- intermediate in the aqueous cleavage of the Si-H bond of Si(SiH3)3-H (a cluster model of silicon) by HF2⁻, 2 further explicit waters, etchant at 1 mol/L, associative path; at this point: adduct: B3LYP-D4/C-PCM silicon–hydrogen separation along the bond to the leaving group 1.492 Å, length of the new Si-F bond 1.908 Å, new bond–leaving group bond angle 86 degrees
- a shorted capacitor of polar (Pca21) HfO2 (001) between Ti-ended TiC(111) electrodes, 8 cation planes thick, rock-salt TiC strained to fit the film, abrupt single-domain model, polarization counted from cubic fluorite: LDA on r2SCAN+rVV10 geometries (remark: not checked against measurements; the film became distorted at an interface) through-thickness electric field in the film (positive along P, negative against it) -2.5 MV/cm
- C5H5N adsorbed on bare TiC(100), coverage 0.82 per nm², intact: rev-vdW-DF2 shortest bond from adsorbate N to surface Ti 2.35 Å
- Nb_6 cluster on the clean RuAl(110) surface, lowest form found, unreacted with the surface: RPBE (remark: the same calculation in r2SCAN+rVV10 missed its lab check) binding energy per atom relative to isolated adatoms (positive = bound) 0.06 eV, ΔE for detaching one adatom to infinite separation on the surface 0.13 eV, ΔE per atom relative to bulk metal 0.45 eV, per-atom atomization energy of the supported cluster, to free atoms and the bare surface 5.93 eV, binding energy relative to separate adsorbed clusters of 4 and 2 atoms (positive if bound) 0.85 eV, binding energy relative to separate adsorbed clusters of 3 and 3 atoms (positive if bound) 0.64 eV
- diamond-cubic germanium (space group Fd$\bar{3}$m, #227), vacancy–fluorine complex (V$_{\mathrm{Ge}}$–F$_{\mathrm{i}}$), at the measured lattice, charge -1, spin 1, about Cs symmetry, nucleus: Ge with 4 Ge at 2.45 to 2.47 Å, 4.17 Å from the atom with the most spin, mean of 2 alike: r2SCAN on HSE06 geometries (remark: the ground state is unsure; probably depends on the cell's size) Voronoi atomic spin population ρ 0.036 electrons
- bond cleavage in MoCl$_{5}$* forming MoCl$_{4}$* + Cl* on Si-terminated tetragonal MoSi$_{2}$(112) after preadsorption of 6.5 Cl atoms nm⁻², 1.24 nm² cell: rev-vdW-DF2 (remark: this method missed its lab check on clean surfaces' barriers; the barrier may be far too high, as the path may not begin at the reactant's lowest pose; the saddle has no imaginary mode on a rigid slab; the surface itself rearranges; the layer rearranges into a higher form than its reference, and a lower one may exist; may include a further rebuilding of the surface; the saddle is mainly another motion than the bond's breaking; further bonds break past the saddle) E$_{TS}$ relative to the gas-phase reactant 0.41 eV
- gas-phase dissociative electron attachment e⁻ + WO2(NEt2)2 → WO2(NEt2) + NEt2⁻: PBE0-D3(BJ)//ωB97X-D3(BJ) (remark: not checked against measurements) thermodynamic energy threshold E$_{thr}$ at 0 K 3.22 eV
- Ru(0001) with no preadsorbed species, band of the up-and-down vibration of H bonded to three Ru (one mode per cell) at the reacting site before the step C5H5* + H* → CpH (earlier: CpH dissociates at a bond to H), 1.0 nm² cell: PBEsol (remark: such values missed their lab check in r2SCAN+rVV10) ν̃_harm 1155 cm^-1
- Si-H bond cleavage of cluster SiH(GeH$_{3}$)$_{2}$-H (SiGe model) by H2O(aq) helped by H$_{3}$PO$_{4}$, 3 further explicit waters, etchant at 1 mol/L, direct path with no adduct: ωB97M-V/C-PCM//B3LYP-D4 (remark: this method missed its lab check) relative Gibbs energy of the pre-reactive complex (25 °C, separated reactants as zero) 37.3 kJ mol⁻¹, G(TS) − ΣG(isolated reactants) at 25 °C for Si–O formation and Si–H scission with transfer of 4 H 149.0 kJ mol⁻¹, ΔG of the product complex vs. separated reactants (25 °C) -18.6 kJ mol⁻¹
- rutile (titanium dioxide), aluminum–fluorine complex (AlTi–FO), charge -1, spin 1/2, about C1 symmetry, nucleus: Ti with 6 O at 1.98 to 2.04 Å, with the most spin: HSE06 (remark: hardly checked against measurements for such a metal; the orbital term is left out, and may be large) ⁴⁷Ti anisotropic hyperfine coupling b (A∥ = a + 2b) 13.6 MHz
- tetragonal titanium trialuminide (TiAl$_{3}$) (space group I4/mmm, #139), rhenium diffusion by exchange with a vacancy, starting from Re on Al's site and a vacancy of Al, whose lowest pair has Re moved to Ti's site, rich limits set by the pure elements or spontaneous vacancies, ignoring other compounds: PBEsol on r2SCAN geometries (remark: the same calculation in r2SCAN missed its lab check; diffusion in real samples may be far faster) activation energy of diffusion with equilibrium vacancies, Ti-rich 2.75 eV, activation energy of diffusion with equilibrium vacancies, Al-rich 3.29 eV
- ferroelectric orthorhombic hafnium oxide, nitrogen–silicon complex (NO–SiHf), charge -1, at a 4-fold site of O, C1 symmetry, atom: the defect's Si, with 3 O and 1 N as neighbours: r2SCAN (remark: the structure may be metastable in r2SCAN) on-site force constant along the stiffest axis (all other atoms fixed) 37.3 eV/Å², middle eigenvalue of the on-site force-constant matrix with all other atoms held fixed 32.0 eV/Å², self-force constant along the softest principal axis with the rest of the lattice frozen 26.3 eV/Å²